First-principles data

[DFT-LDA] trigonal HgZnS2 [P3m1], (0001) plane strained biaxially by -3%: strain along the (0001) plane normal = 2.397 %